Calculated properties

| formula | system | functional | remark | ΔE_rxn (species adsorbed separately) [eV] |
|---|---|---|---|---|
| HCOOH* → CHOH* + O* on Mo(321) precovered with 5.4 I/nm² | 1.11 nm² surface supercell | optB88-vdW//rev-vdW-DF2 | not checked against measurements; the layer rearranges into a higher form than its reference, and a lower one may exist | -0.97 |